Computed values

a-Sb15Si31Te54
functional: r2SCAN+rVV10
remark: a learned potential made the glass
density: 4.652 g/cm³
Young's modulus: 21.9 GPa
mean coordination: 2.81
mean bond length: 2.604 Å
formation energy: 0.0337 eV/atom